According to DFT (LDA), SrMo6PS7 [P1] (middle pair) (remark: doubtful: it includes the strain energy of another functional's geometry) has a pair interaction energy (negative = attractive) of -0.942 eV.
According to hybrid DFT (HSE06), TaTi9Rh6 [Cmmm] (two dopants in close proximity) (remark: doubtful: it includes the strain energy of another functional's geometry) has a pair interaction energy (negative = attractive) of 0.041 eV.
At the WC level, W9Mo2Si16 [P1] (two widely spaced dopants) (remark: doubtful: it includes the strain energy of another functional's geometry) shows a pair interaction energy (negative = attractive) of -0.610 eV.
At the vdW-DF-cx level, Sn6Ge14As [Cm] (close pair) (remark: doubtful: it includes the strain energy of another functional's geometry) shows a pair interaction energy (negative = attractive) of 0.224 eV.